Simulation summary

* reaction Co(acac)3* → Co(acac)2* + acac* on Co/Si-terminated CoSi(100), acac: acetylacetonate: RPBE//rev-vdW-DF2 (remark: no saddle, and the path may rise further; the reactant is unbound in this method, so this means little) maximum energy along the proposed reaction path, relative to the adsorbed reactant 0.48 eV
* adsorbate-free m-ZrO2(-111), reaction Zr(acac)3* + Hacac(g) → Zr(acac)4* + H* (on O) at a top Zr atom (originally bonded to 6 O), A = 1.33 nm² per surface cell: rev-vdW-DF2//r²SCAN+rVV10 (remark: not checked against measurements; a state may be metastable; crowded by its periodic images) ΔE of ligand uptake -0.81 eV
* fluorinated α-Al2O3(0001) with 10.2×10¹⁴ F/cm², reaction Al(hfac)* + 2 F* → Al vacancy + AlF2(hfac)(g) at a top Al atom (originally bonded to 3 F and 3 O), restructured surface, 1.37 nm² supercell: ωB97M-V//r²SCAN+rVV10 (remark: not checked against measurements; the starting site has a lower form; the surface has many rebuilt forms, and lower ones may exist) ΔE_des of the etch product 4.86 eV
* scandium monogermanide (Cmcm): DFT-HSE06 (remark: not checked against measurements) ballistic conductance per unit area across the (111) plane 0.562 ×10¹⁵ S/m², ballistic conductance per area, mean over all planes 0.471 ×10¹⁵ S/m²
* aqueous conversion of [FeCl2(OH)(H2O)2] (distorted trigonal bipyramidal, sextet) to [FeCl2(OH)(H2O)] (tetrahedral, sextet), water in the balanced reaction taken as liquid: r²SCAN-D4/SMD//B3LYP-D4 with no outer waters (remark: not checked against measurements) standard free energy change ΔG° at 25 °C -0.5 kJ/mol
* 3C-silicon carbide (F-43m), Fe_C, q = 0, Fe displaced into an interstitial–vacancy-like geometry, n_def = 1 × 10²⁰ cm⁻³: HSE06 (partly with r²SCAN force constants) + T-matrix and Boltzmann transport (remark: the same calculation in r2SCAN missed its lab check; may not be converged in the phonon mesh; from a small supercell, whose images affect the defect strongly) phonon thermal conductivity degradation (T = 300 K) 66 %, extra thermal resistivity at room temperature 3.5 m K/kW
* the aqueous cleavage of the Si-O bond of Si(OSiH3)F2-OSiH3 (a cluster model of SiO2) by NH2OH (by its O), 3 further explicit waters, etchant at 1 mol/L, associative path: ωB97M-V/C-PCM//B3LYP-D4 (remark: this method missed its lab check) Gibbs free energy of the third intermediate (adduct) relative to the separated reactants at 25 °C 51.5 kJ/mol, G_rel of the 4th intermediate (adduct, 25 °C, separated reactants as reference) 48.3 kJ/mol, Gibbs free energy of the fourth transition state (Si-O bond cleavage) relative to the separated reactants at 25 °C 51.2 kJ/mol, G(product complex) − G(separated reactants) at 25 °C 23.3 kJ/mol
* cyclo[CCCH2CHCHCHCH2CH](ads) + O(ads) → cyclo[CCCH2CHCHCCH2CH](ads) + OH(ads) on Rh(111): rev-vdW-DF2 (remark: not checked against measurements) reaction energy for separately adsorbed reactants and products 0.21 eV
* thin melt-quenched Ru film on CsCl-structured RuAl(110), 32 atoms/nm² layer, averaged over 2 samples, 101 Å² surface cell: DFT-r2SCAN (remark: a learned potential made the layer) mean Al-Ru bond length between added atoms and substrate 2.81 Å, mean distance between added Ru atoms and their bonded Ru neighbors in the substrate 2.82 Å
* InGaZnO4 (P2/m), Se on O's site, with its cations ordered, on the O site with 2 Ga + 2 Zn neighbours at a mean 2.03 Å, net spin 1 μB at charge +3 and 0 μB at charge +2, in a metastable form at charge +3: DFT-HSE06 (remark: one charge is never the lowest (negative U); one charge would lose its carrier to a band; from an extrapolated curve; such values missed their lab check) Franck–Condon energy E_FC in final charge state +3, from the ground-state geometry of initial charge state +2 0.83 eV, Huang-Rhys parameter for charge state +3, from the relaxed geometry of charge state +2 37
* gaseous RhCl2(NH2), name: amidodichlororhodium: ωB97M-V//ωB97X-D3(BJ) (remark: a ground state's spin is unsure) change in cation energy upon geometry optimization from the neutral structure -0.11 eV, negative-ion energy change on relaxing from the neutral's geometry -1.06 eV
* SiO2 on Si(001), Si dangling bond (backed by three Si, a model of the Pb1 centre) near the interface, 0.6 Å into the Si from interface 2, total charge 0, reaction: Si-H + HF → Si-F + H2: HISS (remark: one path at one site in one model; not checked against measurements) energy barrier from the initial state to the transition state 1.76 eV
* neodymium-doped ZrO2 in the polar Pca2_1 phase, Nd on 12.5% of cation sites with compensating V_O on 3.12% of O sites, stress-free, single Zr28Nd4O62 special quasirandom structure, collective polarization reversal through the nonpolar tetragonal intermediate: HSE06 on r²SCAN+rVV10 geometries (remark: not checked against measurements; the polar phase is strongly distorted; the tetragonal structure is distorted; the reversed state isn't stable) barrier toward the tetragonal phase 7.0 meV per formula unit
* IrH(PF3)4(ads) → IrH(PF3)3(ads) + PF3(ads) on IrSi(011) with Si termination, axes b < a < c: optB88-vdW//rev-vdW-DF2 (remark: the same calculation in rev-vdW-DF2 missed its lab check; no saddle, as the path falls straight to the products) maximum energy along the proposed reaction path, relative to the adsorbed reactant 0.44 eV, highest energy on the proposed pathway, relative to the vapor-phase reactant -0.74 eV
* the gas-phase oxidative addition Rh(C2H4)2(acac) + H2 → RhH2(C2H4)2(acac), acac: acetylacetonate: transition-state theory with Eckart tunneling on PBE0-D3(BJ)//ωB97X-D3(BJ) (remark: the same calculation in ωB97M-V missed its lab check on rates; may be far slower at low pressure) log₁₀ of the rate coefficient in cm³ molecule⁻¹ s⁻¹ at 100 °C in the high-pressure limit -21.9, log₁₀ of the rate coefficient in cm³ molecule⁻¹ s⁻¹ at 200 °C in the high-pressure limit -19.7, log₁₀ of the rate coefficient in cm³ molecule⁻¹ s⁻¹ at 300 °C in the high-pressure limit -18.2, log₁₀ of the rate coefficient in cm³ molecule⁻¹ s⁻¹ at 400 °C in the high-pressure limit -17.2
* wurtzite gallium nitride (P63mc), Ge_N, charge +1, spin 1, about C3v symmetry, nucleus: Ga with 3 N at 1.94 Å and 1 Ge at 2.26 Å, 2.26 Å from the atom with the most spin: r²SCAN on HSE06 geometries (remark: the isotropic part lacks core polarization; in a test radical the isotropic part was over 25% off the all-electron value) A_iso(⁶⁹Ga) -52.1 MHz, axial hyperfine coupling constant b of ⁶⁹Ga (with A∥ = a + 2b) -2.04 MHz
* HNMe2 adsorbed on hydroxylated monoclinic HfO2(-111), with 2.3 terminal OH, 2.3 bridging OH and 2.3 H2O per nm², associative (non-dissociative) adsorption at 0.76 nm⁻²: HSE06-D3//r²SCAN+rVV10 (remark: not checked against measurements) E_ad (negative values indicate attraction to the surface) -1.25 eV
* a bilayer of MoSSe (Se-Mo-S from the bottom) on MoSe2 sliding from AbA BaB to AbA CbC stacking, sites lettered from the bottom, anions in capitals, strained to a common lattice: r²SCAN+rVV10 (remark: not checked against measurements) lattice parameter a 3.267 Å, equibiaxial strain in the MoSe2 layer -1.06 %, biaxial strain of the MoSSe (Se-Mo-S from the bottom) layer 0.98 %, magnitude of the electrostatic potential step across a lone MoSSe layer on this lattice 0.733 V, electrostatic potential step change (top − bottom, in vacuum) 7.3 mV, switchable vertical polarization in 2D (half the absolute difference in areal dipole density between the two states) 0.032 pC/m
* non-crystalline SiO2 with 4.1 surface OH groups per square nanometer, reaction O-H* + HfCp2Cl2 → O-Hf(C5H5)Cl2* + CpH (HfCp2Cl2 = dichlorobis(cyclopentadienyl)hafnium) at a full inhibitor layer of acetic acid (bound by AcOH + OH* → C2H3O2* + H2O; 3.4 per nm²), less one molecule per cell,, slab cell with a surface area of 1.45 nm²: r²SCAN+rVV10 (remark: one patch of a glass that a learned potential made; the slab has a lower form) d_TS(H–C), reacting atoms 1.39 Å, d_TS(Hf–O), reacting atoms 2.18 Å, d_TS(O–H), reacting atoms 1.27 Å, shortest of the 5 reacting Hf–C distances at the transition state 2.50 Å, reacting Hf-C distance at the transition state, longest of 5 3.63 Å
* cation-codoped polar orthorhombic HfO2 containing Ga (12.5% of cation sites) and Ta (12.5% of cation sites), cell and ions relaxed to zero stress, single Hf24Ga4Ta4O64 SQS cell: DFT (LDA) (remark: not checked against measurements) ⟨ε_∞⟩ 5.26
* near-interface Si dangling bond (back bonds: 2 Si, 1 O) in a HfO2/SiO2/Si(001) stack, 0.6 Å into the Si from interface 1, the upper (001) face of Si against SiO2, total charge 0, reaction: Si-H + NH3 → Si-NH2 + H2: DFT-r2SCAN (remark: one path at one site in one model; an end point may not be fully relaxed; not checked against measurements) reactant-state energy measured from the neutral passivated site and a gas-phase NH3 molecule at infinite separation 0.40 eV, energy of the activated complex (ref. charge-neutral passivated site alone and free NH3) 1.80 eV, relative energy of the final state (zero = neutral passivated site alone + NH3 gas) 0.34 eV
* interstitial H near the interface of amorphous HfO2 on amorphous Al2O3, 4.6 Å into the amorphous Al2O3 from interface 2, bonded to 1 O at charge +1, bonded to 2 Al at charge -1: DFT-HSE06 (remark: one site in one model; a metastable level; this method missed its lab check; includes rebonding) charge transition level above the a-HfO2 VBM for 0 → -1, at the fixed geometry of the initial charge state 5.26 eV, E_rel (q: 0 → -1, after the vertical transition) 3.05 eV, charge transition level above the a-HfO2 VBM for -1 → 0, at the fixed geometry of the initial charge state 0.13 eV, E_rel (q: -1 → 0, after the vertical transition) 2.08 eV, mass-weighted atomic displacement on charge capture or emission, ΔQ (0/-1) 6.5 amu^½ Å
* N dopant at the O site of amorphous In-Ga-O with cation ratio In:Ga = 2:1, mean over sites, E_F = E_c, versus ½N2 and ½O2: HISS (remark: a learned potential made the glass; not checked against measurements, and a related check on crystals missed; a single hole may be bound too weakly) formation energy in charge state 0 4.76 eV
* reaction 8 Al(CH3CH(CH2)CH3)3(g) + TaCl5(g) → Al3Ta(s) + 5 Al(CH3CH(CH2)CH3)2Cl(g) + 14 CH3C(CH2)CH3(g) + 7 H2(g): CCSD(T) with measured sublimation enthalpies and rev-vdW-DF2's formation energy of the solid ΔH_rxn(298 K) 4.94 eV